DFT results

Calculations on the reaction MoCl5 → MoCl4* + Cl* at a full inhibitor layer of (dimethylamino)trimethylsilane (bound by SiMe3(NMe2) + H* → SiC3H9* + C2H7N; 2.5 per nm²), less one molecule per cell, on a-HfO2 slab with 6.7 surface OH per nm² (1.19 nm² surface unit cell, gas-phase pressure of 10 Pa) with transition-state theory on optB88-vdW//r²SCAN+rVV10 (remark: not checked against measurements; one patch of a glass that a learned potential made; the product can fall back, so it assumes a further step that takes 1 s; with estimated vibrations) yield a common logarithm of the net per-site reaction rate in s⁻¹ at 250 °C, competition from other reactions ignored of -8.7, a common logarithm of the net per-site reaction rate in s⁻¹ at 400 °C, competition from other reactions ignored of -6.7 and a common logarithm of the net per-site reaction rate in s⁻¹ at 550 °C, competition from other reactions ignored of -7.6.
With transition-state theory on r²SCAN+rVV10, we obtain for the reaction WF6 → WF5* + F* at a full inhibitor layer of bis(dimethylamino)dimethylsilane (bound by SiMe2(NMe2)2 + H* → SiC4H12N* + C2H7N; 2.1 per nm²), less one molecule per cell, on a-SiO2 slab with 4.1 surface OH per nm² (1.45 nm² surface unit cell, gas-phase pressure of 10 Pa) (remark: not checked against measurements; a product has no bond to the surface, and might desorb; one patch of a glass that a learned potential made; the reference layer relaxed to a lower form; the slab has a lower form; with estimated vibrations) a common logarithm of the net per-site reaction rate in s⁻¹ at 250 °C, competition from other reactions ignored of -13.2, a common logarithm of the net per-site reaction rate in s⁻¹ at 400 °C, competition from other reactions ignored of -10.5 and a common logarithm of the net per-site reaction rate in s⁻¹ at 550 °C, competition from other reactions ignored of -9.1.
With transition-state theory on r²SCAN+rVV10, we obtain for the reaction HfCp(NMe2)3 → Hf(C5H5)(NMe2)2* + NMe2* (HfCp(NMe2)3 = (cyclopentadienyl)tris(dimethylamido)hafnium) at a full inhibitor layer of isopropanol (bound by iPrOH → C3H7O* + ½ H2; 4.0 per nm²) on bare W(110) surface (1.48 nm² surface unit cell, gas-phase pressure of 10 Pa) (remark: not checked against measurements; a product has no bond to the surface, and might desorb; the product can fall back, so it assumes a further step that takes 1 s; with estimated vibrations) a common logarithm of the net per-site reaction rate in s⁻¹ at 150 °C, competition from other reactions ignored of -34.5, a common logarithm of the net per-site reaction rate in s⁻¹ at 250 °C, competition from other reactions ignored of -29.6 and a common logarithm of the net per-site reaction rate in s⁻¹ at 350 °C, competition from other reactions ignored of -27.8.
Calculations on the reaction [C2H3O2]* + HfCp(NMe2)3 → NMe2* + [C2H3O2]Hf(C5H5)(NMe2)2* (HfCp(NMe2)3 = (cyclopentadienyl)tris(dimethylamido)hafnium) at a full inhibitor layer of acetic acid (bound by AcOH → C2H3O2* + ½ H2; 7.6 per nm²), less one molecule per cell, on bare Ru(0001) surface (1.57 nm² surface unit cell, gas-phase pressure of 10 Pa) with transition-state theory on rev-vdW-DF2//r²SCAN+rVV10 (remark: not checked against measurements; from a constrained structure, not a true saddle; the final products' energy is unknown; with estimated vibrations) yield a common logarithm of the net per-site reaction rate in s⁻¹ at 150 °C, competition from other reactions ignored of -49.4, a common logarithm of the net per-site reaction rate in s⁻¹ at 250 °C, competition from other reactions ignored of -41.3 and a common logarithm of the net per-site reaction rate in s⁻¹ at 350 °C, competition from other reactions ignored of -35.8.
Calculations on the reaction SiH2Cl2 → SiH2Cl* + Cl* on amorphous Al2O3 with 7.2 OH per nm² (1.11 nm² cell, gas at 10 Pa) with transition-state theory on ωB97M-V//r²SCAN+rVV10 (remark: r2SCAN+rVV10 missed its lab check on sticking probabilities; a product has no bond to the surface, and might desorb; includes a surface proton's move; one patch of a glass that a learned potential made; other bonds change too; the product can fall back, so it assumes a further step that takes 1 s; the slab has a lower form; with estimated vibrations) yield a common logarithm of the net per-site reaction rate in s⁻¹ at 150 °C, competition from other reactions ignored of -2.2, a common logarithm of the net per-site reaction rate in s⁻¹ at 250 °C, competition from other reactions ignored of -4.4, a common logarithm of the net per-site reaction rate in s⁻¹ at 350 °C, competition from other reactions ignored of -5.9 and a common logarithm of the net per-site reaction rate in s⁻¹ at 450 °C, competition from other reactions ignored of -7.0.
Calculations on the reaction HfCp(NMe2)3 → C11H22HfN3* + H* (by C-H scission; HfCp(NMe2)3 = (cyclopentadienyl)tris(dimethylamido)hafnium) at a full inhibitor layer of pivalic acid (bound by tBuCOOH → C5H9O2* + ½ H2; 3.4 per nm²), less one molecule per cell, on bare Cu(111) surface (1.48 nm² surface unit cell, gas-phase pressure of 10 Pa) with transition-state theory on optB88-vdW//r²SCAN+rVV10 (remark: not checked against measurements; an unconfirmed saddle; assumes that the H is carried off; the inhibitors move aside, over an unknown barrier; with estimated vibrations) yield a common logarithm of the net per-site reaction rate in s⁻¹ at 150 °C, competition from other reactions ignored of -6.3, a common logarithm of the net per-site reaction rate in s⁻¹ at 250 °C, competition from other reactions ignored of -5.3 and a common logarithm of the net per-site reaction rate in s⁻¹ at 350 °C, competition from other reactions ignored of -4.8.
With transition-state theory on optB88-vdW//r²SCAN+rVV10, we obtain for the reaction Ru(tmm)(CO)3 → Ru(tmm)(CO)2* + CO* (Ru(tmm)(CO)3 = tricarbonyl(trimethylenemethane)ruthenium) at a full inhibitor layer of pyrrole (bound by pyrrole → C4H4N* + ½ H2; 3.9 per nm²) on TiN(100) (clean surface) (1.78 nm² surface unit cell, gas-phase pressure of 10 Pa) (remark: not checked against measurements; from a constrained structure, not a true saddle; the inhibitors move aside, over an unknown barrier; the product can fall back, so it assumes a further step that takes 1 s; with estimated vibrations) a common logarithm of the net per-site reaction rate in s⁻¹ at 150 °C, competition from other reactions ignored of -18.4, a common logarithm of the net per-site reaction rate in s⁻¹ at 250 °C, competition from other reactions ignored of -17.5 and a common logarithm of the net per-site reaction rate in s⁻¹ at 350 °C, competition from other reactions ignored of -16.8.
Calculations on the reaction Si(nBu)(OH)3 → C4H11O3Si* + H* (by O-H scission, opening one of the surface's Si-N bonds; Si(nBu)(OH)3 = butyltrihydroxysilane) on NH2/NH-terminated amorphous Si3N4 (4.3 NH2/nm², 4.3 NH/nm²) (1.16 nm² surface unit cell, gas-phase pressure of 10 Pa) with transition-state theory on r²SCAN+rVV10 (remark: this method missed its lab check on sticking probabilities; crowded by its periodic images; its edge-sharing tetrahedra may be unusually reactive; one patch of a glass that a learned potential made; the product can fall back, so it assumes a further step that takes 1 s; the slab has a lower form) yield a common logarithm of the net per-site reaction rate in s⁻¹ at 150 °C, competition from other reactions ignored of -0.3, a common logarithm of the net per-site reaction rate in s⁻¹ at 250 °C, competition from other reactions ignored of -0.6, a common logarithm of the net per-site reaction rate in s⁻¹ at 350 °C, competition from other reactions ignored of -1.4 and a common logarithm of the net per-site reaction rate in s⁻¹ at 450 °C, competition from other reactions ignored of -3.3.
Calculations on the reaction Mo(PhEt)2 → Mo(PhEt)* + PhEt* (Mo(PhEt)2 = bis(ethylbenzene)molybdenum) at a full inhibitor layer of butanal (bound by butanal → C4H7O* + ½ H2; 5.9 per nm²) on bare Mo(110) surface (1.54 nm² surface unit cell, gas-phase pressure of 10 Pa) with transition-state theory on r²SCAN+rVV10 (remark: not checked against measurements; a surface atom is drawn up, over an unknown barrier; from a constrained structure, not a true saddle; the final products' energy is unknown; with estimated vibrations) yield a common logarithm of the net per-site reaction rate in s⁻¹ at 150 °C, competition from other reactions ignored of -94.5, a common logarithm of the net per-site reaction rate in s⁻¹ at 250 °C, competition from other reactions ignored of -76.6 and a common logarithm of the net per-site reaction rate in s⁻¹ at 350 °C, competition from other reactions ignored of -64.4.